Calculated properties

isolated Mn adatom at the B-type step (triangular microfacet) on Pt(111) by r²SCAN+rVV10 (remark: this method missed its lab check on barriers; the slab's magnetism may be an artefact) → terrace hopping barrier, upper terrace 0.168 eV, energy barrier for hops parallel to the step, at its lower edge 0.310 eV, energy barrier for an adatom at the upper step edge to hop down to the lower terrace 0.485 eV, Schwoebel barrier for hopping over the step edge (descent saddle less terrace saddle) 0.387 eV, activation energy for step descent via the exchange mechanism, starting at the upper edge 0.608 eV, E_ES (exchange), descent saddle relative to terrace saddle 0.510 eV